Computed values

compound, space group, system, method, ΔEf [eV atom⁻¹], experimental value
KBa3CrTiRu2O12, Cmme, -, r2SCAN, -2.39, -
Y3ScP4, R-3m, -, r2SCAN, -1.81, -
Tl3PbNi4O14, Pmma, -, r2SCAN, -0.88, -
Mg3Rh2Sb4, P-3m1, -, r²SCAN+rVV10, -0.51, -
CoPd5Pb4Se2S2, P-1, -, r2SCAN, -0.43, -
ScTi3Mn4, Im-3m, -, r2SCAN, -0.05, -
LiClO4, Pnma, -, r2SCAN, -0.65, formation enthalpy -380.7 kJ/mol (298 K)
AlBO3, I-4m2, -, r2SCAN, -2.77, -
Ti3V10O16, P1, -, r²SCAN+U, -2.51, -
SbBSeS3, Cmcm, -, r²SCAN+rVV10, -0.07, -
BaCaPd2O5, P2_1, -, r2SCAN, -1.70, -
Li2V3O5, P42/m, -, HSE06, -2.51, -
Pd3Hg5Te, Pnma, -, r²SCAN+rVV10, -0.20, -
PbZr3O2, Immm, -, r²SCAN+rVV10, -1.89, -
Nb3N5, Pnma, NM calculation, r2SCAN, -0.96, -
K3SrF5, P2_1/m, -, r2SCAN, -3.34, -
Sb2SiS5, P-1, -, r²SCAN+rVV10, -0.45, -
MgMo2Se7, P1, -, r²SCAN+rVV10, -0.58, -
Co3RhSi2, R-3m, -, r2SCAN, -0.44, -
Co2MnO5(OH), Cm, -, r2SCAN, -1.42, -
PdAs2S4, P2_1/c, -, r²SCAN+rVV10, -0.22, -
LaFe4Si2, R-3m, -, r2SCAN, -0.38, -
Li4MgMnN4, Pmmn, -, r²SCANh, -0.55, -
Tl2Mn(SO4)2·6H2O, P21/c, -, r²SCAN+U+rVV10, -1.32, -